First-principles data

rev-vdW-DF2 with HSE06 band edges predicts that Rh incorporated on the Hf sublattice in monoclinic HfO₂ (each chemical potential set to the energy per atom of the pure element) (remark: not checked against measurements) has a defect formation energy with E_F halfway between the VBM and CBM of 9.16 eV and a defect charge state q (E_F at midgap) of -1 e.